Computed values

[r2SCAN+rVV10 shifted to the HSE06 gap] TlScGeCl6 [P312, #149]: ordinary index n_o at 589 nm (E ⊥ c) = 2.04, index of refraction along c at a wavelength of 589 nm = 1.98
[r²SCAN] Mg2Ni2Al3 [C2/m, #12]: 3d-projected electron count per Ni site in the occupied bands = 9.0, occupied Ni 3d band center relative to the Fermi level = -2.19 eV, 3p-projected electron count per Al site in the occupied bands = 2.7, occupied Al 3p band center relative to the Fermi level = -3.50 eV
[r²SCAN] BaIn5 [P6/mmm, #191]: ε_2^inter(0.5 eV) = 93, ε_2^inter(0.75 eV) = 64, ε_2^inter(1 eV) = 58, ε_2^inter(1.25 eV) = 39, ε_2^inter(1.5 eV) = 34, ε_2^inter(2 eV) = 16
[r²SCAN] KHgBrF2 [P21/m, #11]: E_g (r2SCAN, no SOC) = 2.76 eV
[r²SCAN] La8Ge5Te [I-4]: electronic DOS at the Fermi energy = 0.78 per eV per atom
[r²SCAN] Sc4TiCu5 [P4/mmm]: reflectance at 450 nm = 32 %, reflectance at 550 nm = 39 %, reflectance at 633 nm = 48 %, reflectance at 650 nm = 49 %
[r2SCAN+rVV10] RbCrSnSe4 [Pm, #6]: d_NN(Cr–Se) = 2.55 Å, d_NN(Sn–Se) = 2.67 Å, d_NN(Rb–Se) = 3.39 Å
[r²SCAN] SrHf3N4 [P63/mmc]: ħω_p (intraband, unscreened) = 4.70 eV, minimum principal-axis bare plasma energy ħω_p,min = 4.19 eV, energy of the lowest plasmon mode = 2.41 eV, optical transparency window width ΔE above the plasmon = 0.42 eV, plasmonic FOM (−Re ε/Im ε) at 633 nm = 2.7, α_s (opaque sample) = 37 %